cubic Y2O3 (Ia-3), Al on Y's site next to interstitial H, charge 0, spin 1/2, on the Y site with 6 O at a mean 2.28 Å, about C1 symmetry, nucleus: O with 4 Y at 2.24 to 2.30 Å and 1 H at 2.45 Å, 2.45 Å from the atom with the most spin / r²SCAN on HSE06 geometries (remark: this charge is never the stable one) / quadrupole coupling eQVzz/h of ¹⁷O 1.02 MHz / net spin on the atom (in its Voronoi cell) 0.031 electrons
gas-phase ion-pair formation e⁻ + AlCl2(dmp) → AlCl(dmp)⁺ + Cl⁻ + e⁻, dmp: 3-dimethylaminopropyl / CCSD(T)//ωB97X-D3(BJ) (remark: not checked against measurements) / thermochemical threshold energy at 0 K 7.18 eV
the reaction Ti(CH3)Cl3* + SiI3* → Ti(CH3)Cl2* + SiClI3* on Si/Ti-terminated Ti5Si3(0001) / rev-vdW-DF2 (remark: this method puts whole depositions too far uphill; the program warned about an electronic state; an adsorbed state has a lower form, perhaps behind a barrier; a pose with a barely broken bond is lower) / reaction energy (each species adsorbed separately) 1.60 eV
Cl* on Si-terminated IrSi(011), cell convention b < a < c, Cl, 1.3 nm⁻², minimum-energy site / rev-vdW-DF2 (remark: this method missed its lab check on pure metals) / adsorption energy (Cl taken from gaseous HCl minus ½ H2, negative if exothermic) -1.36 eV
amorphous oxide of In and Zn in the atomic ratio 5:1, Zn atom (bonded to 4 O and 1 H; to 4 O without the defect; 2.16 Å from the defect) at an O vacancy holding two H (charge 0; as two H on metals; the missing O was bonded to 3 In; nearest metals In at 2.0 Å, In at 2.1 Å, In at 2.2 Å, In at 3.3 Å and Zn at 3.3 Å) / r²SCAN (remark: not checked against measurements; a learned potential made the glass; with the core hole its sign may differ) / initial-state Zn 1s binding-energy shift (relative to its element's mean in the defect-free film) 0.25 eV / initial-state Zn 1s binding-energy shift (relative to the same atom without the defect) 0.00 eV
subsurface interstitial F under the Ru/Si-terminated CsCl-type RuSi(110) surface, 1.4 F atoms/nm², most stable site up to 2.15 Å deep / r²SCAN+rVV10 on rescaled rev-vdW-DF2 geometries (remark: the same calculation in rev-vdW-DF2 missed its lab check on pure metals; a host atom moved far off its site; metastable, as a structure with a displaced host atom lies lower) / absorption energy (F taken from gaseous HF minus ½ H2, negative if exothermic) 4.48 eV / energy relative to F on the surface 5.47 eV
orthorhombic zirconium disilicide (Cmcm), point defect P$_\text{i}$, ground-state configuration, P kicks out Si and occupies its site, 3 Si + 4 Zr neighbours, host Si off lattice sites, μ_P from P2(g) / r²SCAN (remark: not checked against measurements) / solution energy (without zero-point energy) 2.01 eV / solution energy (with zero-point energy) 2.04 eV
SnCl$_{2}$ + GeH$_{2}$ → Sn(GeH$_{2}$Cl)Cl (insertion, gas phase) / ωB97X-D3(BJ) (remark: the bond is only partly broken in the product) / Hirshfeld charge on the Sn in the product 0.31 e / Hirshfeld charge on the Ge in the product 0.17 e
amorphous oxide of In and Ga in the atomic ratio 2:1, O atom (bonded to 2 In and 1 Ga; 3.35 Å from the defect) at two interstitial H from a split H2 (charge 0; as one H on metal and a hydroxyl; the metals nearest to either H are In at 1.8 Å, Ga at 2.6 Å, In at 2.7 Å, In at 2.7 Å and In at 2.8 Å) / HSE06 on r²SCAN geometries (remark: such values missed their lab check; a learned potential made the glass) / quadrupole coupling C_Q of ¹⁷O 3.68 MHz
cubic RuTi (Pm$\bar{3}$m), silver diffusion via vacancies, substituting for Ru, as a complex with a vacant Ru site / PBEsol on r²SCAN geometries (remark: the same calculation in r2SCAN missed its lab check; an upper bound) / activation energy of diffusion at a fixed vacancy concentration 3.82 eV
H-covered InN(0001)-2×2 with N adatoms, reaction CH3(g) + H* → CH4(g) (abstraction by a radical) at a surface N adatom, 1.30 nm² cell / transition-state theory on rev-vdW-DF2//r²SCAN+rVV10 (remark: r2SCAN+rVV10 missed its lab check on barriers; a higher saddle may lie on the way; the barrier may be largely the molecule's release from another site) / log10 of the rate of crossing the barrier in s⁻¹ (from the gas at 1 Torr, per free site, 400 °C) 3.2 / log10 of the rate of crossing the barrier in s⁻¹ (from the gas at 1 Torr, per free site, 550 °C) 3.3 / log10 of the rate of crossing the barrier in s⁻¹ (from the gas at 1 Torr, per free site, 700 °C) 3.5
clean Mo(110) surface, C atom (bonded to 3 H and N; one of 4 alike) of intact adsorbed Zr(NEtMe)4, surface concentration Γ = 0.65 nm⁻² / RPBE ΔSCF on r²SCAN+rVV10 geometries (remark: not checked against measurements) / core-level C 1s binding-energy shift (relative to C bonded to 3 H and N in gaseous Zr(NEtMe)4, a mean over 4 such atoms, after adding the adsorbate-free surface's work function) -0.73 eV